Computed values

infinite-layer SrCuO2 (space group P4/mmm), Te substituting for Cu, 1 in 8; r2SCAN+SOC (remark: doubtful: the average over energy may be far from the value at the Fermi level itself, and can even change the other way); electronic density of states near the Fermi level (within about 0.4 eV): 0.148 states/eV per atom
LaSc2O4 (space group I41/amd); PBEsol; electronic density of states near the Fermi level (within about 0.4 eV): 0.399 states/eV per atom
HfTe₆Ti₂Zr (space group Pm, no. 6); TPSS; electronic density of states near the Fermi level (within about 0.4 eV): 0.693 states/eV per atom
CsCl-type RuV; r²SCAN; electronic density of states near the Fermi level (within about 0.4 eV): 1.558 states/eV per atom
In₂Mg₅Sr (space group Immm, no. 71), neutral In(Mg) (9-fold site), 24-atom supercell; r²SCAN; electronic density of states near the Fermi level (within about 0.4 eV): 0.341 states/eV per atom
CoFeGaV (space group F4̄3m, no. 216), Ge(Ga), Ge doping level: 25%; PBEsol; electronic density of states near the Fermi level (within about 0.4 eV): 0.837 states/eV per atom; spin polarisation in the vicinity of the Fermi level: 50.10 %; total magnetic moment per cell: 4.892 Bohr magnetons; largest on-site spin moment: 0.690 Bohr magnetons
SrMg8Zn4 (space group C2/m), neutral Zn vacancy, 26-atom cell; HSE06; electronic density of states near the Fermi level (within about 0.4 eV): 0.345 states/eV per atom
Hf₆In₂Pt (space group P6̄2m, no. 189), neutral Inᵢ, 27-atom supercell; PBEsol; electronic density of states near the Fermi level (within about 0.4 eV): 0.833 states/eV per atom
Ta₃W₁₃ (space group Amm2, no. 38); HSE06; electronic density of states near the Fermi level (within about 0.4 eV): 0.303 states/eV per atom
PdRhScY (space group Imm2, no. 44); BEEF-vdW; electronic density of states near the Fermi level (within about 0.4 eV): 0.617 states/eV per atom; enthalpy of mixing ΔH_mix from the Fm3̄m end members Sc₂RhPd and Y₂RhPd: 30.48 meV atom⁻¹
CeCo12B6 (space group R-3m); PBEsol; electronic density of states near the Fermi level (within about 0.4 eV): 1.025 states/eV per atom; spin polarisation in the vicinity of the Fermi level: -25.57 %; largest on-site spin moment: 0.818 Bohr magnetons
Sc₃SiTe₂ (space group C2/m, no. 12); LDA; electronic density of states near the Fermi level (within about 0.4 eV): 0.425 states/eV per atom
AlC₂Nb₄Si (space group P6̄m2, no. 187), As(Si), 1 in every 4 substituted; HSE06; electronic density of states near the Fermi level (within about 0.4 eV): 0.260 states/eV per atom
CaCuO₂ (space group P4/mmm, no. 123); r2SCAN+D4; electronic density of states near the Fermi level (within about 0.4 eV): 0.173 states/eV per atom
CHfZr (space group P3m1, no. 156), N(C), 1 in every 9 substituted; PBEsol; electronic density of states near the Fermi level (within about 0.4 eV): 0.781 states/eV per atom
LaYAl2 (space group Fm-3m), Ni substituting for Al, 1 in 16; r²SCAN; electronic density of states near the Fermi level (within about 0.4 eV): 0.501 states/eV per atom